| formula | symmetry | functional | result |
|---|---|---|---|
| K$_{3}$CeU$_{2}$O$_{9}$ | P3m1, No. 156 | HSE06 | calculated least direct gap 2.85 eV |
| Na$_{2}$NiO$_{2}$ | Cmc2$_{1}$, No. 36 | r2SCAN+U | elastic constant (C11) 282 GPa; elastic constant (C12) 37.5 GPa; elastic constant (C13) 23.2 GPa; elastic constant (C22) 103 GPa; elastic constant (C23) 72.5 GPa; elastic constant (C33) 119 GPa |